Calculated properties

| Formula | Symmetry | Case | Method | Remark | Result |
|---|---|---|---|---|---|
| near-interface V_O–N defect in the m-HfO2(001)/a-SiO2 stack | - | 0.8 Å into the monoclinic HfO2 from interface 2 | r2SCAN | one site in one model; a metastable level in HSE06; the same calculation in HSE06 missed its lab check | (+1/0) charge transition level above the VBM of monoclinic HfO2 1.77 eV; (0/-1) charge transition level above the VBM of monoclinic HfO2 1.74 eV |
| parallel-plate capacitor of wurtzite-type ZnO(0001) with both Ta(110) plates grounded | - | 8 cation planes thick, bcc Ta strained to fit the film, single domain | RPBE on r2SCAN+rVV10 geometries | not checked against measurements; an electrode reconstructed; an interface reacted; a band edge is near the Fermi level in r2SCAN+rVV10, so carriers may spill into the film | internal electric field along the film normal (positive along the polarization) 3.1 MV/cm |
| elementary step SiHCl3* → SiHCl2* + Cl* on the Si termination of NbSi2(10-12) at 11.7 nm⁻² F precoverage | - | 1.53 nm² cell | rev-vdW-DF2 | this method missed its lab check on clean surfaces' barriers; the layer has a lower arrangement that the search missed; the barrier may be too high, as the path starts above the reactants' lowest state; the surface itself rearranges; counts from the reactant's rearranged layer; the top may be too high, as its layer is in a higher form than the reactant's; may include a further rebuilding of the surface | ETS relative to the gas-phase reactant 1.21 eV |
| bare HfO2(-111) in the monoclinic phase | - | reaction CCTBA → CO* + C11H10Co2O5* (dissociative adsorption), 1.31 nm² cell | HSE06-D3(BJ)//r2SCAN+rVV10 | not checked against measurements | reaction energy at the most stable site found, from separated reactants to product -1.29 eV |
| amorphous Ga-Zn-O with Ga:Zn = 1:1 | - | O atom (bonded to 1 Ga and 3 Zn; to 1 Ga and 2 Zn without the defect; 3.03 Å from the defect) at an O vacancy with one H 3.9 Å away (charge -1; as H on metal; the missing O was bonded to 3 Ga; the metals nearest to the vacant site are Ga at 1.3 Å, Ga at 1.5 Å, Zn at 1.8 Å, Zn at 3.2 Å and Zn at 3.3 Å) | r2SCAN | such values missed their lab check; a learned potential made the glass; metals trap two of the electrons | electric quadrupole coupling constant C_Q of the O-17 nucleus 4.08 MHz; η (EFG) 0.63 |
| monoclinic Ga2O3 | - | substitutional carbon impurity at the oxygen site next to the hydrogen interstitial, on the O site with 3 Ga neighbours at a mean 1.91 Å, net spin 1 μB at charge +2 and 0 μB at charge +1, in a metastable form at charge +1 | r2SCAN + one-dimensional multiphonon theory with HSE06 coupling | it has rearranged away from the named sites; one charge is never the lowest (negative U); from an extrapolated curve; other routes probably dominate; such values missed their lab check badly, and real capture can be far faster | electron capture cross section by direct multiphonon emission at 300 K for the defect in charge state +2 1.2e-14 cm² |
| bare WO3(001) in the monoclinic phase | - | reaction MeOH → OMe* + H* (dissociative adsorption), 1.08 nm² cell | r2SCAN+rVV10 | the saddle may be that of another motion | ZPE contribution to the surface reaction barrier Ea, referenced to the adsorbed reactant -0.07 eV; zero-point correction to ETS, with the separated reactants as the zero of energy 0.03 eV |
| gaseous Sn(SiH3)3 | - | name: tris(silyl)tin | binary-encounter-Bethe (BEB) theory on G0W0 levels//ωB97X-D3(BJ) | this method missed its lab check | peak total electron-impact ionisation cross-section 19.4 Å² |
| unsupported 6-cation-layer (100) slab cleaved from ferroelectric o-HfO2 (Pca21) | - | polar axis c, 1×2 cell, bare, doped with 1 Al for Hf and 1 F for O per 51 Å² cell, dopants in the outermost cation layer | r2SCAN on r2SCAN+rVV10 geometries | the same calculation in r2SCAN+rVV10 missed its lab check; the doped film is only metastable with the dopants in the middle; includes a rearrangement of a face with the dopants in the middle | Al segregation energy with respect to the middle of the slab (negative values favor segregation) -1.419 eV per Al |
| shorted capacitor of polar (Pca21) Hf0.5Zr0.5O2 (001) on Ti-ended TiN(111) and under Ta-ended TaN(111) | - | 8 cation planes thick, ordered alloy, rock-salt TiN and rock-salt TaN strained to fit the film, abrupt single-domain model, polarization counted from cubic fluorite, polarized toward the top interface | PBEsol on r2SCAN+rVV10 geometries | not checked against measurements | internal electric field along the film normal (positive along the polarization) 4.0 MV/cm |
| amorphous SiO2 with Si-CH3 at a density of 4.1 nm⁻² | - | one impact of a neutral 35 eV Ar atom, incident along the normal, aimed at a point 0.1 Å from the middle of the widest gap between the top atoms, on a line that passes 1.83 Å from O 1.7 Å below the top and 1.53 Å from O 2.5 Å below the top, slab at 0 K | r2SCAN molecular dynamics | not checked against measurements; one trajectory, not a mean; a learned potential made the glass | outgoing angle of the reflected argon atom with respect to the surface normal 21 degrees; scattering angle of reflected Ar relative to the incident direction 159 degrees |
| BN | F-43m | C on N's site next to O on N's site, charge +1, spin 1/2, about C1 symmetry, nucleus: O with 4 B at 1.61 to 1.67 Å, part of the defect, 2.58 Å from the atom with the most spin | PBEsol on HSE06 geometries | - | ¹⁷O hyperfine coupling (Axx + Ayy + Azz)/3 0.66 MHz; electron–nuclear dipolar coupling constant T for ¹⁷O (A∥ = A_iso + 2T) -0.47 MHz; ¹⁷O nuclear quadrupole coupling e²Qq/h 0.95 MHz; atomic spin population (Voronoi partitioning) 0.002 electrons |
| Mo1 N1 | Pnma | P_i diffusion, at rest P takes a site of N and pushes that atom out, in the fastest direction, along [001] | r2SCAN+rVV10 + harmonic transition-state theory on rescaled r2SCAN geometries and vibrations | not checked against measurements; the small cell strains the interstitial, raising its energy; the small cell strains the saddle, raising its energy; one saddle of the network is mostly a move of host atoms, with an assumed prefactor; a lower path may have been missed; most of the impurity would be trapped at vacancies, so a measured diffusivity would be lower; reaching this path from the most stable site may cost more | base-10 logarithm of the diffusivity D (m²/s) at 100 °C -50.7; base-10 logarithm of the diffusivity D (m²/s) at 400 °C -31.1; base-10 logarithm of the diffusivity D (m²/s) at 800 °C -22.1; activation energy for diffusion from the Arrhenius slope at 400 °C 3.24 eV; log₁₀[D₀/(m² s⁻¹)] at 400 °C -6.8 |
| rutile TiO2 | P4_2/mnm | substitutional cobalt impurity at the titanium site | r2SCAN | - | local magnetic moment on the Co atom in charge state -2, within its PAW sphere 2.62 μ_B; local magnetic moment on the Co atom in charge state -3, within its PAW sphere 2.10 μ_B |
| N4 Si3 | P31c | α-Si3N4-type structure, in tension along [2-1-10], other stresses relaxed | HSE06 on r2SCAN geometries | the same calculation in r2SCAN missed its lab check | theoretical tensile strength (estimated at the strain of the r2SCAN stress peak) 53.6 GPa |
| TiN(111), with a full layer of NH in the places of the next N | - | surface Ti atom (bonded to 3 N, and to 2 F of the adsorbate; 1.0 Å above the adsorbate-free surface's top heavy atom) beside reacted ClF3 (split into ClF2 (on Ti) and F (on Ti)), coverage 1.08 per nm² | r2SCAN ΔSCF on r2SCAN+rVV10 geometries | its lab check passed, but had no case like this; an idealized termination; its calibration, in a metal, may not carry over; other products may be lower | Ti 2p3/2 core-level binding energy relative to EF (calibrated against one experimental peak) 456.17 eV |
| polar orthorhombic HfO2 (space group 29) with cation-site Ba at 6.25% and compensating O vacancies on 3.12% of the O sublattice | - | (111) film at 0% biaxial strain, one quasi-random Hf30Ba2O62 cell | PBEsol | not checked against measurements | a-axis length 5.274 Å; lattice parameter b 5.014 Å; lattice constant c 5.100 Å |
| α-MoTe2 | - | substitutional germanium impurity at the molybdenum site | DD-RSH-CAM | - | most positive stable charge state 1 e |
| TS of the protolysis TaI5(g) + HN(CH3)2(g) → Ta(N(CH3)2)I4(g) + HI(g) | - | singlet path, step 1 of 2 | ωB97X-D3(BJ) | - | abs(ν_imag) 51 cm-1; Hirshfeld charge of the first reactant fragment -0.15 e |
| thermal ALD of Ru on Ru(10-15) from Ru(dmbd)(CO)3, then H2 | - | doses: 10 Pa for 2 s then 100 Pa for 10 s, with 5 s purges, dmbd: 2,3-dimethylbutadiene | a mean-field microkinetic model on r2SCAN+rVV10//rev-vdW-DF2 (worse than guessing on published processes) | this model missed its lab check; every site acts as a step edge in the model; the precursor already loosens a ligand as it lands; the model has no sink for the precursor's carbon, so any that stays limits growth; no sign that the precursor is stable; near this end, a gap in growth may be false, as a full layer can jam in the model | upper bound of the ALD temperature window, 50–400 °C scan 75 °C |
| H2PO4⁻ pathway for Si–N cleavage of the SiO_xN_y model cluster Si(OSiH3)(NH2)2-NHSiH3 in water | - | 3 further explicit waters, etchant at 1 mol/L, associative path | LC-ωPBE-D3(BJ)/SMD//B3LYP-D4 | this method missed its lab check; the change with temperature is unreliable; ωB97M-V's Si-N barriers are far below those from measured etch rates | per-bond log10 TST rate (rate in s⁻¹) for 1 M etchant at T = 80 °C 7.1; per-bond log10 TST rate (rate in s⁻¹) for 1 M etchant at T = 160 °C 6.3 |
| Mg adatom on free-standing single-layer hexagonal BN with a four-atom vacancy (one N plus its three nearest neighbours) whose 6 rim atoms are singly H-terminated | - | where it lands | r2SCAN+rVV10 | - | shortest Mg-H distance 3.46 Å |
| sinoite (Si2N2O) | - | substitutional boron impurity at the silicon site next to a substitutional phosphorus impurity at the silicon site, charge -1, spin 1/2, about C1 symmetry, nucleus: B with 1 O at 1.47 Å and 3 N at 1.57 to 1.59 Å, part of the defect, 3.03 Å from the atom with the most spin | HSE06 | this charge is never the stable one; in a test radical the isotropic part was over 25% off the all-electron value | isotropic hyperfine parameter a for ¹¹B 69.8 MHz; ¹¹B anisotropic hyperfine constant b (A∥ = a + 2b) 6.12 MHz |
| ferroelectric Pca2_1 Hf0.5Zr0.5O2(001) film sandwiched between Al(111) electrodes under short-circuit conditions | - | 8 cation planes thick, ordered alloy, fcc Al strained to fit the film, abrupt single-domain model, polarization counted from cubic fluorite | PBEsol on r2SCAN+rVV10 geometries | not checked against measurements; the electrode is strained by up to 6.9% | internal electric field along the film normal (positive along the polarization) 1.0 MV/cm |
| [TaO(C9H6NO)(OH)3]⁻(aq) | - | distorted octahedral, singlet, ligand bound by 1 phenolic O and 1 ring N; ligand, in any protonation state: 8-hydroxyquinolinate | ωB97M-V/SMD//B3LYP-D4 with no outer waters | - | HOMO energy -7.959 eV; lowest virtual orbital energy εL (possibly a diffuse state) 0.159 eV; implicit solvation energy -326.6 kJ mol⁻¹; μ (center-of-mass origin) 18.75 D |
| nitrogen dangling bond with three Ga neighbours plus an added F atom, near the interface of Si3N4 grown on the polar faces of GaN | - | 1.1 Å into the GaN from interface 2, the N face, (000-1), of GaN against Si3N4 | r2SCAN | one site in one model; shallow levels aren't counted; a lower structure may be missing; the passivant doesn't stay bonded at the defect; the defect moves or rebonds away from this site | most stable defect charge state with the Fermi energy at the valence-band maximum of GaN 0.00 e; most stable defect charge when the Fermi energy is at the bottom of the GaN conduction band -2 e |
| OH- and H-passivated Ge(100)-2×1 (one of each per dimer, OH lining one side of the row and H the other) | - | C atom (in CH3; bonded to 3 H, and to Ge of the surface) of reacted InMe3 (split into C2H6In (on O) and CH3 (on Ge)), coverage 0.78 per nm² | PBEsol ΔSCF on r2SCAN+rVV10 geometries | not checked against measurements; other products may be lower | C 1s core-level shift relative to C bonded to 3 H and In in gas-phase InMe3 -0.64 eV |
| amorphous indium gallium zinc oxide with an atomic ratio of In:Ga:Zn = 2:3:1 | - | O atom (bonded to 2 Ga and 1 Zn; 3.96 Å from the defect) at an O vacancy holding one H (charge +1; as H on metal; the missing O was bonded to 1 In and 2 Ga; nearest metals Ga at 1.6 Å, In at 2.5 Å, Ga at 2.8 Å, Ga at 2.8 Å and In at 3.2 Å) | r2SCAN | not checked against measurements; a learned potential made the glass; includes a lasting rearrangement of the glass; without the cell's charged background, about 0.2 eV higher per unit of positive charge; with the core hole its sign may differ | initial-state ΔBE(O 1s) vs. the O mean in the defect-free film 0.02 eV; initial-state contribution to the O 1s binding energy shift, referenced to the same atom with no defect present 0.09 eV |
| amorphous Ga-Zn-O with Ga:Zn = 5:1 | - | Ga atom (bonded to 4 O; 3.01 Å from the defect) at an O vacancy (charge 0; the missing O was bonded to 2 Ga and 1 Zn; nearest metals Ga at 1.6 Å, Ga at 1.7 Å, Zn at 2.6 Å, Ga at 3.0 Å and Ga at 3.3 Å) | HSE06 on r2SCAN geometries | such values missed their lab check; a learned potential made the glass | gallium-71 quadrupolar coupling C_Q 13.6 MHz |
| Co | Fm-3m | H_i-O_i defect pair, 108-site supercell, 2.52 Å apart, sharing 2 host neighbours, H beside 6 Co, O beside 6 Co | PBEsol on rescaled r2SCAN geometries | not checked against measurements | binding energy (positive for attraction) -0.018 eV |
| bare In0.5Ga0.5As(110) | - | F atom (bonded to As of the surface) of reacted SF6 (split into F3S (with no bond to the surface), F (on In), F (on As) and F (on Ga)), coverage 0.69 per nm² | HSE06 ΔSCF on r2SCAN+rVV10 geometries | its lab check passed, but had no case like this; the alloy is an ordered stand-in; other products may be lower | F 1s BE (vs. E_vac of the adsorbate-free surface, one-point calibration to experiment) 689.24 eV |
| Si(111) surface with each topmost Si atom capped by one CH3 | - | Ru atom (in HO2Ru; bonded to H and 2 O, and to C of the surface) of reacted RuO4 (split into HORu (with H from the slab, on C) and 3 × O (on Si)), coverage 0.87 per nm² | r2SCAN ΔSCF on r2SCAN+rVV10 geometries | not checked against measurements; other products may be lower; less sure, as electrons probably drifted into a level that the hole pulls down; less sure for a transition metal in a compound | EB(Ru 3d5/2) − EB(Ru 3d5/2 of Ru bonded to 4 O in gas-phase RuO4) -10.36 eV; final-state relaxation contribution to the Ru 3d5/2 chemical shift from ruthenium bonded to 4 oxygen atoms in the free RuO4 molecule -2.42 eV |